DFT results

* Bi2 Cd2 Te5 (P-3m1), +0.75% uniaxial strain along [1-100]: rev-vdW-DF2 average transverse strain -0.270 %
* Se3 Ta1 Te1 W1 (P3m1), +2% uniaxial strain along [1-100]: rev-vdW-DF2 average transverse strain -0.428 %
* Mg2TiGeO6 (R3), +1.6% uniaxial strain along [0001]: PBEsol average transverse strain -0.303 %
* zircon-type TmVO<sub>4</sub>, -2% uniaxial strain along [110]: PBE average transverse strain 0.777 %
* B2 O7 Sr1 Ti2 (R32), +3% uniaxial strain along [11-20]: PBEsol average transverse strain -1.241 %
* Co2HfSi2 (I4/mmm), +0.8% uniaxial strain along [001]: PBEsol average transverse strain -0.231 %
* Ag2 Al3 Co1 (P3m1), -2% uniaxial strain along [1-100]: PBE average transverse strain 0.774 %
* GaAlN2 (P3m1), +2% uniaxial strain along [1-100]: PBE average transverse strain -0.457 %